First-principles data

## HfNb3Rh12 (Im-3m)
TM results
remark: doubtful: it includes the strain energy of another functional's geometry
excess enthalpy over a mechanical mixture of Pm-3m NbRh3 and Pm-3m HfRh3: -9.282 meV atom⁻¹